Simulation summary

- Ca3PdAl3Si2 (space group P-62m): DFT-r2SCAN average Bader charge of Ca 1.33 e, average Bader charge of Pd -2.45 e, average Bader charge of Al 0.93 e, average Bader charge of Si -2.16 e